First-principles data

## α-cristobalite SiO2 (101) slab, NH2 coverage 4.9 nm⁻², etch step (*O)3Si(NH2) + HCl(g) → (*O)3SiCl + NH3(g) (HCl replacing NH2), simulation box with 1.63 nm² in-plane area
HSE06-D3(BJ)//r2SCAN+rVV10 with a CCSD(T) cluster correction results
remark: r2SCAN+rVV10 missed its lab check on barriers; a higher saddle may lie on the way; a lower path may exist; the saddle covers only a later part of the step; the surface is metastable, as it has a lower form
TS energy relative to isolated reactants: 0.54 eV

## orthorhombic HfO2 (Pca21, orthorhombic), nitrogen–fluorine complex (NO–FO), charge +1, spin 1/2, on the O site with 3 Hf at a mean 2.10 Å and the O site with 3 Hf at a mean 2.10 Å, about C1 symmetry, nucleus: Hf with 5 O at 2.03 to 2.20 Å, 1 N at 2.16 Å and 1 F at 2.34 Å, 2.16 Å from the atom with the most spin
HSE06 results
remark: the electron may be partly the host's own
integrated spin magnetization in the atom's Voronoi volume: -0.007 electrons
s-projected spin magnetization within the atom's PAW sphere: -0.001 electrons
integrated d spin density inside the atomic PAW sphere: -0.010 electrons

## low-density amorphous InGaZnO4 (5.24 g/cm³), O atom (neighbours Ga at 1.84 Å (which has 4 O), Zn at 2.05 Å (5 O), In at 2.07 Å (3 O); 3.35 Å from the defect) at an O vacancy with one H 2.5 Å away (charge 0; as H on metal; the missing O was bonded to 1 In, 1 Ga and 1 Zn; the metals nearest to the vacant site are In at 2.0 Å, Zn at 2.2 Å, In at 2.6 Å, Ga at 3.1 Å and Zn at 3.1 Å)
LAK on r2SCAN geometries results
remark: a learned potential made the glass; this form is never the stable one in HSE06
s-projected atomic spin population (PAW sphere): 0.005 electrons
spin-up minus spin-down p occupancy of the atom's PAW sphere: 0.049 electrons

## alpha-Al2O3, niobium substituting for aluminum (NbAl), charge -1, spin 3/2, about C3 symmetry, nucleus: Al with 6 O at 1.84 to 2.01 Å, 3.52 Å from the atom with the most spin, mean of 3 alike
r2SCAN on HSE06 geometries results
²⁷Al nuclear quadrupole coupling constant (NQCC): -6.89 MHz
integrated spin magnetization in the atom's Voronoi volume: 0.005 electrons

## OH- and H-passivated Si(100)-2×1 (one of each per dimer, OH lining one side of the row and H the other), C atom (in a molecule with no bond to the surface; bonded to 3 C) of intact adsorbed benzaldehyde, coverage = 0.85/nm2
r2SCAN ΔSCF on r2SCAN+rVV10 geometries results
remark: not checked against measurements; the surface is metastable, as it has a lower form; at best metastable, as a reacted form is lower
initial-state part of the C 1s shift (relative to C bonded to 3 C in gaseous benzaldehyde): 0.61 eV

## fluorinated m-ZrO2(-111) with 18.0 F/nm², ligand transfer F* + AlCl2(CH3) → Cl* + AlFCl(CH3), which hands Cl to a top Zr atom (originally bonded to 5 F and 3 O), periodic surface cell, 1.33 nm² in area
HSE06-D3(BJ)//r2SCAN+rVV10 results
remark: not checked against measurements; the starting site has a lower form; the surface is metastable, as it has a lower form
adsorption energy E_ads prior to reaction, with negative values for exothermic adsorption: -1.58 eV
energy of reaction between the separated reactants and the separated products: 0.11 eV
ΔE from separated reactants to adsorbed products, prior to desorption: -1.54 eV
desorption energy of the product molecule: 1.65 eV